Computed values

Calculations on Mg on Hf's site next to Sr on Hf's site in HfO2 (space group Pca21) with HSE06 (remark: the host may rearrange around Mg_Hf–Sr_Hf(0)) yield a net spin magnetic moment m$_s$ at defect charge 0 of 0 Bohr magnetons.